CsLiFe2Cl6 [P1] was studied in HSE06, where its theoretical band gap equals 3.7 eV.
ZnPtIrSc [F-43m] was studied in r2SCAN, where its states at Fermi level with spin-orbit coupling equals 0.23 per eV per atom and its cohesive energy with spin-orbit coupling equals 5.07 eV/atom.